According to r²SCAN, an O atom (bonded to 3 Ga; 2.66 Å from the defect) (the lower in shift of 2 such) at an O vacancy holding one H (charge -1; as H on metal; the missing O was bonded to 3 Ga; nearest metals Ga at 1.5 Å, Ga at 1.8 Å, Ga at 2.2 Å, Ga at 3.3 Å and Ga at 3.4 Å) in amorphous Ga2O3 (remark: not checked against measurements; a learned potential made the glass; metals trap two of the electrons; without the cell's charged background, about 0.2 eV higher per unit of positive charge; with the core hole its sign may differ) has a ΔE_B(O 1s, initial state) with respect to the pristine-film O average of -0.04 eV and a ΔE_B(O 1s, initial state) with respect to the same site in the defect-free cell of -0.05 eV.
According to r2SCAN with HSE06 band edges, a Pb-for-Ga substitution in luzonite Ga3AlAs4 (ordered alloy) (remark: a charge may not be stable; this method missed its lab check) has a lower limit of the stable charge states of -1 e.
According to r2SCAN-D4/SMD//B3LYP-D4, the reaction SiF3-SiH2OH + H2O (Si-Si cleavage, aqueous, Si cluster model) (associative mechanism, in pure water, 3 extra water molecules treated explicitly) (remark: this method missed its lab check) has a ΔG of the product complex vs. separated reactants (25 °C) of -120.4 kJ mol⁻¹.
According to RPBE//rev-vdW-DF2, the decomposition of adsorbed Ru(acac)3 to adsorbed Ru(acac)2 and adsorbed acetylacetonate on the ruthenium (10-15) surface precovered with 5.9 aluminum atoms per square nanometer (1.69 nm² cell, acac: acetylacetonate) (remark: a lower path, on which other bonds change too, may exist; the reactant is unbound in this method, so this means little) has an E_TS − E_IS, with the adsorbed reactant as initial state of 1.72 eV.